{"formula": "GaAl₂PAs₂", "sg": "I4̄m2", "case": "+3% biaxial (001) strain at constant perpendicular cell length", "xc": "GFN1-xTB (tight binding)", "energy relative to the unstrained cell [meV/atom]": 16.21, "mean in-plane stress, positive in tension [GPa]": 3.612}
{"formula": "Ba₂ZrTiO₆", "sg": "P4/mmm", "case": "ε_biax = +1% in the (110) plane", "xc": "rigid-ion Morse (force field)", "energy relative to the unstrained cell [meV/atom]": 2.462, "mean in-plane stress, positive in tension [GPa]": 2.807}
{"formula": "In3AsSb2", "sg": "Imm2", "case": "+2.25% biaxial strain in the (001) plane", "xc": "PBE+rVV10L", "energy relative to the unstrained cell [meV/atom]": 5.566, "mean in-plane stress, positive in tension [GPa]": 1.166}
{"formula": "HfZrTiN₃", "sg": "P3m1", "case": "ε_biax = +1.6% in the (0001) plane", "xc": "MACE-MPA-0 (machine-learned potential)", "energy relative to the unstrained cell [meV/atom]": 7.867, "mean in-plane stress, positive in tension [GPa]": 6.943}
{"formula": "A-type Y2O3", "sg": "P-3m1", "case": "+1.5% shear strain between [11-20] and [0001]", "xc": "PBEsol", "energy relative to the unstrained cell [meV/atom]": 0.816, "shear stress [GPa]": 1.314}
{"formula": "ordered Si₀.₅Ge₀.₅", "sg": "P3m1", "case": "under uniaxial strain of +1% in the [11̄00] direction", "xc": "PET-OMat-S+D3(BJ) (machine-learned potential)", "energy relative to the unstrained cell [meV/atom]": 0.930, "uniaxial stress, positive in tension [GPa]": 1.367}
{"formula": "ordered Hg₀.₅Zn₀.₅S", "sg": "P6₃mc", "case": "under uniaxial strain of +1.5% in the [11̄00] direction", "xc": "PET-OMAD-S+D3(BJ) (machine-learned potential)", "energy relative to the unstrained cell [meV/atom]": 0.866, "uniaxial stress, positive in tension [GPa]": 0.866}
{"formula": "Ag₃Cu₃Sn₂", "sg": "Pm", "case": "ε_biax = +1.5% in the (001) plane", "xc": "revPBE", "remark": "doubtful", "energy relative to the unstrained cell [meV/atom]": 3.318}